bare Si(100) in the p(2×2) buckled-dimer reconstruction, surface Si atom (bonded to 3 Si, and to Cl of the adsorbate; 0.3 Å below the adsorbate-free surface's top heavy atom; one of 2 alike) beside reacted SOCl2 (split into OS (on Si) and 2 × Cl (on Si)), θ = 0.85 nm⁻² by r2SCAN ΔSCF on r2SCAN+rVV10 geometries (remark: its lab check passed, but had no case like this; other products may be lower) → Si 2p3/2 binding energy (referenced to the vacuum level of the adsorbate-free surface, calibrated to one measured line) 105.02 eV, Si 2p3/2 CLS relative to the substrate component 0.78 eV, initial-state term of ΔE_B(Si 2p3/2) relative to the substrate line 0.56 eV, ΔBE_final(Si 2p3/2) vs. substrate peak 0.22 eV
amorphous SiO2 with 4.1 Si-CH3 groups/nm², surface Si atom (bonded to 3 O, and to F of the adsorbate; 1.6 Å below the adsorbate-free surface's top heavy atom) beside reacted NF3 (split into CH3F2N (with CH3 from the slab, with no bond to the surface) and F (on Si)), θ = 0.69 nm⁻² by r2SCAN ΔSCF on r2SCAN+rVV10 geometries (remark: its lab check passed, but had no case like this; one small patch, and a learned potential made the glass; other products may be lower) → Si 2p3/2 binding energy (referenced to the vacuum level of the adsorbate-free surface, calibrated to one measured line) 108.54 eV, Si 2p3/2 CLS relative to the substrate component 0.46 eV, initial-state term of ΔE_B(Si 2p3/2) relative to the substrate line 0.19 eV, ΔBE_final(Si 2p3/2) vs. substrate peak 0.27 eV